DFT results

## BiNiWO6 (C2/m)
r2SCAN results
computed gap between filled and empty bands at the mesh's k-points, which can be wider than the band gap (0 if under 0.1 eV): 0.00 eV

## MgIr6Ga6 (P6/mmm)
LDA results
density of states within about 0.4 eV of the Fermi level: 0.618 states/eV per atom

## 4H-SiC (P63mc)
PBE results
bulk modulus: 213 GPa
expt.: bulk modulus = 220 GPa (4H, 300 K)

## MnGaS2I (P2/m)
r2SCAN results
mean electron effective mass: 0.62 m_e

## ZrMoN2 (P-6m2)
PBEsol results
formation energy: -1.09 eV/atom

## tantalum nitride (Fm-3m), using the CrN cell parameters
LDA (VWN) results
density of states within about 0.2 eV of the Fermi level: 0.330 states/eV per atom

## Li3Fe3NbO8 (R-3m)
PBE results
net magnetic moment: 0.93 μB/atom

## SnSi3CGe3 (Cm), biaxially strained by -2.25% in the (001) plane, cell otherwise fixed
HSE06@PBE results
computed band gap: 0.57 eV

## KV2O5 (Pmmn)
PBE+U results
volume: 15.5 Å³/atom

## GeSi3 (C2/m), at 2 GPa
r2SCAN results
longest distance from Ge to its first shell of neighbours: 2.422 Å
change in volume: -2.075 %

## Mg3ZnS3Se (Pmm2)
PW91 results
remark: doubtful
hole mass (harmonic mean over directions): 0.627 m_e

## NdNiPdAl3 (P63/mmc)
PBEsol results
lattice constant a: 5.340 Å
lattice constant c: 8.213 Å
density: 6.392 g/cm³
mean distance to the nearest neighbour: 2.653 Å